Crystal; Symmetry; Functional; CIELAB lightness; CIE 1976 a* coordinate; CIELAB b*; Colour coordinate C* (CIELAB)
cubic MnRb2I6; Fm-3m; r2SCAN+U+rVV10; 33; -4; -10; 11
Ni2PtZn; I4/mmm; r2SCAN meta-GGA; 85; -1; 5; 5
rhombohedral Ga6RuNiBa2; R-3m; r2SCAN meta-GGA; 75; 1; -6; 6
orthorhombic Ta2ScC3; Immm; r2SCAN meta-GGA; 65; -4; -4; 6
rhombohedral Au6Pd; R-3m; r2SCAN meta-GGA; 84; 1; 9; 9
orthorhombic Al3Zn13; Amm2; r2SCAN meta-GGA; 95; 0.00; -1; 1
monoclinic Ir6Ru2V; C2/m; r2SCAN meta-GGA; 89; 0.00; 1; 1
CuPtSe4; P2/m; r2SCAN meta-GGA; 77; -1; 2; 2